Within DFT (r2SCAN), a two-dimensional crystal of Bi1 Sb1 Te3 is found to have an ionization potential of 5.25 eV.